Calculated properties

Task: estimate the DFT (r2SCAN) result for Rh2LaGe [Cmcm].
Answer: magnetic moment 0.00 μB/atom

Task: estimate the DFT (r2SCAN) result for Er3CuAu2Al3 [P-62m].
Answer: average vacancy-set energy 1.80 eV

Task: estimate the DFT-PBEsol result for the NiBi11F36(10-1) surface [C2].
Answer: surface energy σ 0.34 J/m²

Q: What does DFT (r2SCAN) give for Sr24Nb15O64P [R3m]?
A: The magnetic moment is 0.00 μB/atom.

Task: estimate the DFT (r2SCAN) result for Ni4YGe2 [P42/mnm].
Answer: ΔH_f -0.51 eV atom⁻¹

Experiment gives DyAlO3 (Pnma) a density of 7.702 g/cm³ (perovskite, from unit-cell volume).
Task: estimate the DFT (r2SCAN) result for DyAlO3 [Pnma].
Answer: D_calc 7.78 g/cm^3 and decomposition energy (negative if stable) -9 meV per atom

Q: What does DFT (r2SCAN) give for the Cu3IrLa2(10-17) surface [R-3m]?
A: The work function Φ is 2.75 eV.

Q: What does DD-RSH-CAM with spin-orbit coupling give for TaSr2Na3O6 [Fddd]?
A: The calculated bandgap difference (lowest direct − fundamental, DD-RSH-CAM) is 0.06 eV.

Q: What does DFT (r2SCAN) give for the Ga16Ni7Ti6(110) surface [Fm-3m] (without spin polarization)?
A: The surface energy σ is 1.41 J/m².

Q: What does r2SCAN+rVV10, without spin-orbit coupling, averaged at 300 K, over all directions give for Cr2PrLaO6 [Pmc21]?
A: The average hole effective mass is 4.91 m0.

Task: estimate the r2SCAN+rVV10 result for orthorhombic LaBO3.
Answer: G-modulus 53 GPa and modulus of elasticity 138 GPa

Q: What does r2SCAN+rVV10 give for TaLi2O3 [Immm]?
A: The ΔH_f is -2.61 eV atom⁻¹.